DFT results

| crystal | symmetry | system | functional | remark | result |
|---|---|---|---|---|---|
| zinc-blende scandium nitride | - | - | SevenNet-0 (machine-learned potential) | - | highest Γ-point phonon frequency of the simulation cell 644.9 cm-1 |
| Mg2Sc2Zn | I4/mmm | - | PET-MAD-S 1.6 (machine-learned potential) | doubtful: it relaxed to a cell whose proportions differ from the given one's by over 8% | highest Γ-point phonon frequency of the simulation cell 265.0 cm-1 |
| In₄Sb₃P | Cm, #8 | - | r2SCAN meta-GGA | - | highest Γ-point phonon frequency of the simulation cell 282.5 cm-1; mixing energy relative to InSb and InP in the P63mc structure 40.45 meV/atom |
| calcium chloride iodide | C2/m, #12 | - | r²SCAN+D3(BJ) | - | highest Γ-point phonon frequency of the simulation cell 262.8 cm-1; mixing energy relative to CaI₂ and CaCl₂ in the R-3m structure 8.338 meV/atom |
| BaAgO₄ | P-1, #2 | - | r2SCAN meta-GGA | - | highest Γ-point phonon frequency of the simulation cell 1213 cm-1 |
| ZnGa2SiAs2P2 | Fmm2 | - | MACE-MPA-0 (machine-learned potential) | - | highest Γ-point phonon frequency of the simulation cell 420.5 cm-1; mixing energy relative to ZnGa₂SiAs₄ and ZnGa₂SiP₄ in the I-42m structure 6.402 meV/atom |
| Ca₂Pt₃Au₃Al₄ | Cmmm, #65 | - | HSE06 hybrid DFT | - | highest Γ-point phonon frequency of the simulation cell 383.1 cm-1 |
| Ca₂VO₃ | Immm, #71 | +0.8% uniaxial strain along [010] | r2SCAN meta-GGA | - | highest Γ-point phonon frequency of the simulation cell 504.5 cm-1; highest spin moment of any atom 2.337 Bohr magnetons; strain energy Es 0.637 meV/atom; uniaxial stress (tension positive) 2.050 GPa |
| Zr₄In | I4/m, #87 | - | MACE-MPA-0 (machine-learned potential) | - | highest Γ-point phonon frequency of the simulation cell 130.6 cm-1 |
| AuGeAs | C2 | - | SevenNet-l3i5 (machine-learned potential) | - | highest Γ-point phonon frequency of the simulation cell 238.3 cm-1 |
| YPdIn | P-62m | - | PET-MAD-S 1.6 (machine-learned potential) | - | highest Γ-point phonon frequency of the simulation cell 163.6 cm-1 |
| scheelite-type YVO4 | I41/a | - | GGA-PBEsol | - | highest Γ-point phonon frequency of the simulation cell 829.8 cm-1 |
| AlNi | Cmmm, #65 | - | SevenNet-0 (machine-learned potential) | - | highest Γ-point phonon frequency of the simulation cell 375.9 cm-1 |
| rock-salt scandium phosphide | - | - | DFT-LDA | - | highest Γ-point phonon frequency of the simulation cell 341.9 cm-1 |
| SbAsP₆ | R3, #146 | - | r2SCAN meta-GGA | - | highest Γ-point phonon frequency of the simulation cell 415.2 cm-1; mixing energy relative to AsP₃ and SbP₃ in the R3 structure 8.066 meV/atom |
| Pd4AuAl | P-1 | - | MACE-MPA-0 (machine-learned potential) | - | highest Γ-point phonon frequency of the simulation cell 217.4 cm-1 |
| La₂Lu₂S₄TeSe | C2, #5 | - | HSE06 hybrid DFT | - | highest Γ-point phonon frequency of the simulation cell 323.1 cm-1 |
| lithium thioantimonate | I-42m, #121 | - | GGA-PBEsol | - | highest Γ-point phonon frequency of the simulation cell 392.0 cm-1 |
| KRbAl2S4 | Pm | - | SevenNet-0 (machine-learned potential) | - | highest Γ-point phonon frequency of the simulation cell 488.2 cm-1 |
| AlAsSiSe | P3m1, #156 | - | HSE06+D3 | - | highest Γ-point phonon frequency of the simulation cell 506.9 cm-1 |
| CdZn3Te4 | Pmm2 | - | GGA-PBEsol | - | highest Γ-point phonon frequency of the simulation cell 186.3 cm-1 |
| Cd₂ZnSeSTe | Imm2, #44 | - | Stillinger-Weber (force field) | - | highest Γ-point phonon frequency of the simulation cell 407.2 cm-1; mixing energy relative to Cd₂ZnS₂Te and Cd₂ZnSe₂Te in the I-4m2 structure 4.712 meV/atom |
| InAlBP₃ | Cm, #8 | - | HSE06 hybrid DFT | - | highest Γ-point phonon frequency of the simulation cell 708.6 cm-1 |
| Fr₂CuAgSO₃ | Cm, #8 | - | GGA-PBEsol | - | highest Γ-point phonon frequency of the simulation cell 602.1 cm-1 |
| LaLu₅Bi₂O₆ | Cm, #8 | - | r2SCAN meta-GGA | - | highest Γ-point phonon frequency of the simulation cell 539.6 cm-1 |
| Na₂HOBr | P2₁/m, #11 | - | r2SCAN meta-GGA | - | highest Γ-point phonon frequency of the simulation cell 3765 cm-1 |
| Rb2KPdCl5F | Cm | - | PET-MAD-S 1.6 (machine-learned potential) | - | highest Γ-point phonon frequency of the simulation cell 447.2 cm-1; mixing energy relative to Rb₂KPdF₆ and Rb₂KPdCl₆ in the I4/m structure -1.996 meV/atom |
| AgInSeS | I2₁2₁2₁, #24 | - | GGA-PBEsol | - | highest Γ-point phonon frequency of the simulation cell 299.6 cm-1; mixing energy relative to AgInSe₂ and AgInS₂ in the I-42d structure 2.895 meV/atom |
| TiV₂C₂ | C2/m, #12 | - | PET-OMat-S (machine-learned potential) | - | highest Γ-point phonon frequency of the simulation cell 690.9 cm-1 |
| Si₆CSn₅ | C2, #5 | - | r2SCAN meta-GGA | - | highest Γ-point phonon frequency of the simulation cell 633.5 cm-1 |
| Ti₂IrAl₂ | P-1, #2 | - | SevenNet-l3i5 (machine-learned potential) | doubtful: it relaxed to a cell whose proportions differ from the given one's by over 8% | highest Γ-point phonon frequency of the simulation cell 414.2 cm-1 |
| Sr5MgN2Sb2 | I4/mmm | - | DFT-LDA | - | highest Γ-point phonon frequency of the simulation cell 440.4 cm-1 |